With mBEEF, we obtain for V_{Sn}^{0} in SnPb3S4 (R-3m) (32-atom cell, from the pure elements) (remark: doubtful: it includes the strain energy of another functional's geometry) an energy of formation of 1.3 eV.
With r²SCAN, we obtain for the (110) surface of La2PAs (P4/mmm) (6.0 Å film) a mean nearest-neighbour distance of 2.933 Å, an extent of the slab's atomic coordinates along the surface normal of 3.049 Å and a smallest interatomic separation of 2.872 Å.
With r2SCAN+rVV10, we obtain for the (100) surface of BaCrO4 (Cmcm) (7.7 Å film) an electron affinity χ of 4.3 eV.
With HISS, we obtain for a V3C(010) slab (Pnma) (9.8 Å film) an electronic density of states near the Fermi level (within about 0.2 eV) of 0.439 states/eV per atom.
With GGA-PBEsol, we obtain for V_{Al}^{0} (site 2 of 10) in Al5Co (P3m1) (48-atom cell, Co-rich) an energy of formation of 1.8 eV.
With GGA-PBEsol, we obtain for MoTaNbAlC3 (Pm) a mean atomic volume of 11 Å^3/atom.
With GGA-PBEsol, we obtain for Pb2Cd2SnSe5 (R-3m) a C33 of 81.91 GPa, a C44 of 30.39 GPa, a VRH Poisson's ratio of 0.322, a longitudinal sound velocity vl (polycrystalline) of 3.524 km/s, an aggregate shear-wave velocity VS of 1.804 km/s and a ΘD (elastic) of 204.5 K.
With SevenNet-l3i5+D3(BJ) (machine-learned potential), we obtain for TeP2O6F2 (P-3) an incompressibility of 23 GPa.
With r²SCAN, we obtain for a neutral Ge vacancy (site 1 of 2) in Mn2FeGe3 (Cmmm) (36-atom cell) (remark: doubtful) a net spin magnetisation per cell of 39.63 μ_B.
With GGA-PBEsol, we obtain for a GaCrAg2F8(010) slab (Cmmm) (7.6 Å film) a γ_surf of 0.1 J m⁻².
With MACE-MPA-0+D3(BJ) (machine-learned potential), we obtain for S substituting for O in HHgOF (P212121) (1 in 8) a substitution energy of 1.3 eV.
Calculations on Co3PtCu8Al2 (Pm) with MACE-MPA-0 (machine-learned potential) yield an incompressibility of 141 GPa.
Calculations on InTi2Hf3 (Cmmm) with GGA-PBEsol yield a ΘD (elastic) of 258.1 K.
Calculations on a SnNi2Zr2(100) slab (P4_2/mnm) (14.0 Å film) with r²SCAN yield a mean nearest-neighbour distance of 2.594 Å, an extent of the slab's atomic coordinates along the surface normal of 12.83 Å and a smallest interatomic separation of 2.462 Å.
With HSE, we obtain for GaIn2PSb2 (I-4m2) a calculated energy band gap of 0.3 eV.
With TASK, we obtain for the (100) surface of PtNi2Ga (I-4m2) (7.5 Å film) an electronic density of states near the Fermi level (within about 0.2 eV) of 1.159 states/eV per atom.
Calculations on a Cr3B2(101) slab (P4/mbm) (7.6 Å film) with DFT-LDA (remark: doubtful: the cells may be in different spin or electronic states, so their differences needn't come from the stated change) yield a workfunction of 4.1 eV.
Calculations on Pt3Pd5Ru (Imm2) with PET-OMat-S (machine-learned potential) yield a mean atomic volume of 15 Å^3/atom.
Calculations on a Nb3Ti3Ge2Si(10-10) slab (P-62m) (17.7 Å film) with HSE12s yield a calculated energy band gap of 0.0 eV.
With BEEF-vdW, we obtain for Sc5SbTe4 (I4/m) an electronic density of states near the Fermi level (within about 0.4 eV) of 0.764 states/eV per atom.
Calculations on a (010) film of PtIr2 (about 12 Å thick, with Cu for the outermost Ir) with HSE yield a calculated energy band gap of 0.0 eV.
With HSE, we obtain for Cu substituting for Ge in La4GeAs2 (I-42d) (1 in 4) an electronic density of states near the Fermi level (within about 0.4 eV) of 0.706 states/eV per atom.
Calculations on In3Ge (I4/mmm) with r²SCAN yield a D_calc of 7.036 g cm⁻³, a mean nearest-neighbour distance of 3.174 Å, a lattice parameter a of 5.171 Å, a c lattice constant of 7.364 Å, a mean bond length at the In site for 14-fold coordination of 3.384 Å and a mean bond length at the Ge site for 14-fold coordination of 3.384 Å.
Calculations on AuIr2Y3Mg3 (P-62m) with PET-MAD-S 1.6 (machine-learned potential) yield an arithmetic mean of the Voigt and Reuss shear moduli of 33.64 GPa, an E_VRH of 89.35 GPa, a C11 of 122.0 GPa, a C12 of 58.29 GPa, a C13 of 75.83 GPa and a C33 of 116.9 GPa.